Simulation summary

non-crystalline InGaZnO$_{4}$, O atom (bonded to 2 In, 1 Ga and 1 Zn; 2.72 Å from the defect) at an O vacancy holding two H (charge 0; as two H on metals; the missing O was bonded to 1 Ga and 3 Zn; nearest metals Zn at 1.7 Å, Zn at 1.9 Å, Zn at 2.5 Å, Ga at 3.1 Å and In at 3.4 Å); LAK on r2SCAN geometries (remark: such values missed their lab check; a learned potential made the glass); quadrupole coupling C_Q of ¹⁷O: 2.24 MHz